Calculated properties

formula; symmetry; case; functional; remark; substitution energy [eV]
β-W-type Nb3In; -; Pb_In, 1 in 8; OFR2; -; 0.34
Au5Cu4Al; P4/mmm, #123; Cd_Au (next to 2 Au and 8 Cu), 1 in 20; PBEsol; -; 0.04
Mg3VRh4; R-3m, #166; Au_Rh (next to 7 Mg, 6 Rh and 1 V), 1 in 16; PBEsol; -; 0.07
NaScPb2O6; R3, #146; In_Pb (site 1 of 2), 1 in 6; PET-OMat-S (machine-learned potential); -; -0.29
LaZnIn; P31m, #157; Al_Zn (next to 3 In and 6 La), 1 in 9; PBEsol; -; -0.03
CaAl4; I4/mmm, #139; Cd_Ca, 1 in 9; PBEsol; -; 2.02
La4Si2Sb; I-42d, #122; Ni_Si, 1 in 8; PBEsol; -; 1.57
Mg2Cd2Se3Te; C2; Sb substituting for Se (site 2 of 2), 1 in 12; SevenNet-l3i5 (machine-learned potential); -; 1.85
Ba3Ti2PbO9; P-3m1, #164; F_O (next to 2 Ti), 1 in 18; SOGGA; doubtful: it includes the strain energy of another functional's geometry; -0.81
ordered Hf0.8Ti0.2S2; P-3m1, #164; Sb_Ti, 1 in 4; HSE06+D3(BJ); doubtful: it includes the strain energy of another functional's geometry; 3.63
MgCdHg3Te5; Cm; P substituting for Te (next to 3 Cd and 1 Hg), 1 in 15; PET-OMat-S (machine-learned potential); -; 1.19
SnGe5; C222_1, #20; B_Ge (site 2 of 4), 1 in 20; r²SCAN; -; 1.01
PdSe2 (palladium diselenide); Pa-3, #205; W_Pd, 1 in 8; r²SCAN; -; 0.40
RuIr7; Fm-3m, #225; Mn_Ir (next to 12 Ir), 1 in 28; PET-OMat-S (machine-learned potential); -; -0.65
Cu2C3S3; P-1; Ge substituting for C (site 3 of 3), 1 in 12; MS-PBEl; doubtful: it includes the strain energy of another functional's geometry; 2.24
WNiP; P31m, #157; S_P (3-fold site), 1 in 9; PBEsol; -; 1.69